| Crystal | Symmetry | Case | Method | Result |
|---|---|---|---|---|
| Li2CdCl4 | Imma | - | DFT (r2SCAN) | V/N 21.5 Å³ per atom |
| Mg₄Ni₈Ga₃Sb₂ | P3̄m1, No. 164 | spin-restricted | DFT (r2SCAN) | V/N 15.1 Å³ per atom |
| Ca₂MgO₂Br₂ | P3m1, No. 156 | - | r2SCAN+rVV10 | V/N 19.7 Å³ per atom |
| RbIrGe | P4/nmm | - | DFT-PBE | V/N 32.9 Å³ per atom |
| TbAsS | Pnma | - | DFT (r2SCAN) | V/N 20.9 Å³ per atom |
| BaLa₂Au₃Si₃ | P6̄m2, No. 187 | - | DFT-PBE | magnetic moment 0.00 Bohr magnetons per atom |
| TiNiBi | F4̄3m, No. 216 | (1 1 0) facet | r2SCAN+rVV10 | surface energy 1.08 J/m² |
| chlorine on the (111) surface of silicon | - | - | VASP (PBE) | grafting reaction energy -0.567 eV per site; ionization potential 5.70 eV; surface electron affinity 5.13 eV |